Calculated properties

When Fe2PdPt [P4/mmm] is calculated with r²SCAN, the atomic volume is 13.8 Å³ per atom.